Simulation summary

TASK on r²SCAN geometries run on beryllium-doped Si₃Ge (P-4m2) containing 7.5×10²⁰ cm⁻³ of substitutional Be_Si (2.08% of that sublattice), ordered alloy, neutral dopant supercell, mm2 site bonded to 2 Si and 2 Ge, cell not relaxed after doping (undoped r2SCAN lattice), no spin-orbit (remark: not checked against measurements; another form is close in energy, and other methods may prefer it) finished: Fermi level position below the valence band maximum = 0.438 eV, distance of the Fermi level below the bottom of the conduction band = 1.099 eV
LAK on r²SCAN+rVV10 geometries run on Sb-doped 2H-MoS₂ (P63/mmc) with 1% of S sites substituted (3.7×10²⁰ cm⁻³), periodically doped bulk layered solid, neutral dopants, cell held at the pristine r2SCAN+rVV10 size and shape, no spin-orbit interaction (remark: not checked against measurements) finished: depth of EF below the valence-band edge for rigid undoped-host bands with the same hole count = 0.243 eV, D(EF) for rigid bands of the pure host at matched hole density = 2.3e+21 per eV per cm³
TASK on r²SCAN geometries run on CdTe:P (F-43m, N_P = 9.0×10²⁰ cm⁻³, 6.25% of Te sites), neutral dopants in a periodic supercell, lattice constants fixed at the undoped r2SCAN+rVV10 values, without SOC (remark: not checked against measurements) finished: Fermi level position below the valence band maximum of the undoped host at the same hole concentration with a jellium background = 0.198 eV
HSE06 on r²SCAN geometries run on InP (space group F-43m) doped with Ca to 1.2×10²¹ cm⁻³ (6.25% substitution of In), neutral dopants in a periodic supercell, lattice constants fixed at the undoped r2SCAN+rVV10 values, without SOC (remark: not checked against measurements) finished: Fermi level position below the valence band maximum = 0.231 eV, distance of the Fermi level below the bottom of the conduction band = 1.771 eV
LAK on r²SCAN geometries run on GaAs:Mn (F-43m, N_Mn = 6.9×10²⁰ cm⁻³, 3.12% of Ga sites), periodic doping, neutral charge state, lattice vectors held at pristine r2SCAN values, -43m symmetry at the dopant, SOC off (remark: not checked against measurements) finished: Fermi level position below the valence band maximum of the undoped host at the same hole concentration with a jellium background = 0.221 eV
r2SCAN meta-GGA run on Ge (Fd-3m) with V on 3.12% of the Ge sites (1.4×10²¹ cm⁻³), periodic array of neutral dopants, at the undoped r2SCAN lattice, no spin-orbit coupling, conduction band edge taken at L (remark: not checked against measurements) finished: Fermi level position below the valence band maximum of the undoped host at the same hole concentration with a jellium background = 0.492 eV
r2SCAN meta-GGA run on AlSb:Mg (F-43m, N_Mg = 2.7×10²⁰ cm⁻³, 1.56% of Al sites), neutral dopants in a periodic supercell, lattice constants fixed at the undoped r2SCAN+rVV10 values, without SOC (remark: not checked against measurements) finished: Fermi level position below the valence band maximum of the undoped host at the same hole concentration with a jellium background = 0.110 eV
HSE06 on r²SCAN geometries run on AlSb:Zn (F-43m, N_Zn = 5.4×10²⁰ cm⁻³, 3.12% of Al sites), neutral dopants in a periodic supercell, lattice constants fixed at the undoped r2SCAN+rVV10 values, without SOC (remark: not checked against measurements) finished: Fermi level position below the valence band maximum = 0.173 eV, distance of the Fermi level below the bottom of the conduction band = 1.861 eV